When WSeTe (P-6m2) is calculated with PBE+D3(BJ), the mass density is 9.841 g/cm3, the average nearest-neighbor distance ⟨dNN⟩ is 2.631 Å, the a-axis length is 3.385 Å, the cell parameter along the c axis is 13.28 Å and the mean distance between the tungsten site and the 6 closest atoms is 2.631 Å. We ran PBEsol on BaSc2HfO6 (P4/mmm) and found that its mass density is 6.581 g/cm3, its average nearest-neighbor distance ⟨dNN⟩ is 2.128 Å, its a-axis length is 3.948 Å, its cell parameter along the c axis is 8.121 Å and its mean distance between the scandium site and the 6 closest atoms is 2.017 Å.